Calculated properties

Q: What does PBEsol give for In2AlPAs2 in Pm?
A: The cell volume per atom is 25.4 Å3/atom.

Task: estimate the r²SCAN result for CSe2 in R-3c (at 1 GPa).
Answer: hole eff. mass (directional harmonic avg.) 1.494 mₑ and median photon energy of the optical transitions 3.683 eV